Calculated properties

According to r2SCAN, K2Hf3Pd9P7 (space group P-6) has a bulk modulus of 125 GPa. According to r2SCAN, wadeite-type Rb2SnSi3O9 has a formation energy of -2.7 eV per atom. According to r2SCAN, NbGa2Al (space group I4/mmm, tetragonal) has a density of 6.93 g/cm³, an energy above competing phases of 51 meV/atom, a cohesive energy of 4.30 eV/atom and a states at Fermi level of 0.14 per eV per atom. According to HSE06, Na5VWS8 (space group P-4) has a calculated least direct gap of 2.12 eV.